Simulation summary

| Crystal | System | Theory | Result |
|---|---|---|---|
| transition state of the gas-phase oxygen transfer Ir(acac)(cod) + N2O → IrO(acac)(cod) + N2 | triplet path; acac: acetylacetonate, cod: 1,5-cyclooctadiene | ωB97X-D3(BJ) | N-O distance (breaking bond) 1.50 Å; N-O Mayer bond order (breaking bond) 0.75; Ir-O distance (forming bond) 2.13 Å; Ir-O Mayer bond order (forming bond) 0.62 |
| transition state of the gas-phase oxygen transfer Ru(cymene) + N2O → RuO(cymene) + N2 | singlet path; cymene: p-cymene | ωB97X-D3(BJ) | N-O distance (breaking bond) 1.24 Å; N-O Mayer bond order (breaking bond) 1.53; Ru-O distance (forming bond) 3.23 Å; Ru-O Mayer bond order (forming bond) 0.15 |
| transition state of the gas-phase oxygen transfer NbCp(CO)3 + N2O → NbOCp(CO)3 + N2 | on the S = 0 spin surface | ωB97X-D3(BJ) | N-O distance (breaking bond) 1.67 Å; N-O Mayer bond order (breaking bond) 0.61; Nb-O distance (forming bond) 2.00 Å; Nb-O Mayer bond order (forming bond) 1.08 |